Simulation summary

monoclinic CdK2Sb2 in C2/m was studied in r2SCAN+rVV10, where its colour CIELAB (L*) equals 66, its colour CIELAB (a*) equals 1, its colour CIELAB (b*) equals -7 and its colour CIELAB (C*) equals 7.
Within DFT-r2SCAN, pyrochlore Eu2Ir2O7 is found to have a colour CIELAB (L*) of 38, a colour CIELAB (a*) of -7, a colour CIELAB (b*) of -21 and a colour CIELAB (C*) of 22.
Within DFT-r2SCAN, monoclinic Ag2Ca3Ge4 in C2/m is found to have a colour CIELAB (L*) of 69, a colour CIELAB (a*) of 6, a colour CIELAB (b*) of -9 and a colour CIELAB (C*) of 11.
Within DFT-r2SCAN, monoclinic AuP2Sc6Se3 in C2/m is found to have a colour CIELAB (L*) of 60, a colour CIELAB (a*) of 7, a colour CIELAB (b*) of -2 and a colour CIELAB (C*) of 7.
Y2Pd3Au4 in C2/m was studied in DFT-r2SCAN, where its colour CIELAB (L*) equals 74, its colour CIELAB (a*) equals -1, its colour CIELAB (b*) equals 1 and its colour CIELAB (C*) equals 1.
Within DFT-r2SCAN, monoclinic ordered Sc3AsSe1.5S0.5 in C2/m is found to have a colour CIELAB (L*) of 54, a colour CIELAB (a*) of 0.00, a colour CIELAB (b*) of -7 and a colour CIELAB (C*) of 7.
Within r2SCAN+rVV10, orthorhombic Br5Na2Pd in Cmcm is found to have a colour CIELAB (L*) of 57, a colour CIELAB (a*) of 6, a colour CIELAB (b*) of 16 and a colour CIELAB (C*) of 17.
triclinic Ag4Al2Zn3 in P-1 was studied in DFT-r2SCAN, where its colour CIELAB (L*) equals 85, its colour CIELAB (a*) equals 1, its colour CIELAB (b*) equals -2 and its colour CIELAB (C*) equals 2.
Cr2CoB2 in P4/mbm was studied in DFT-r2SCAN, where its colour CIELAB (L*) equals 78, its colour CIELAB (a*) equals -2, its colour CIELAB (b*) equals 4 and its colour CIELAB (C*) equals 5.
Within r2SCAN+rVV10, tetragonal Ag2GeTe4 in I-42m is found to have a colour CIELAB (L*) of 55, a colour CIELAB (a*) of 12, a colour CIELAB (b*) of 0.00 and a colour CIELAB (C*) of 12.
tetragonal Al4SrZn3 in P4/mmm was studied in DFT-r2SCAN, where its colour CIELAB (L*) equals 81, its colour CIELAB (a*) equals 0.00, its colour CIELAB (b*) equals -5 and its colour CIELAB (C*) equals 5.
Within DFT-r2SCAN, Y2Pt4AuGa3 in P-4m2 is found to have a colour CIELAB (L*) of 77, a colour CIELAB (a*) of 3, a colour CIELAB (b*) of 11 and a colour CIELAB (C*) of 12.